Computed values

Task: estimate the rev-vdW-DF2 result for Rh(acac)3 adsorbed on B-precovered Rh(211) (11.2 B/nm²) (1.78 nm² cell, acac: acetylacetonate) (remark: the surface itself rearranges).
Answer: nearest-neighbour C_ads–Rh_surf distance 2.17 angstrom, nearest-neighbour O_ads–B_surf distance 1.42 angstrom, nearest-neighbour O_ads–Rh_surf distance 2.17 angstrom, longest C-C bond length in the adsorbate 1.51 angstrom, longest Rh–O bond in the adsorbed species 2.04 angstrom and longest C–O bond in the adsorbed species 1.48 angstrom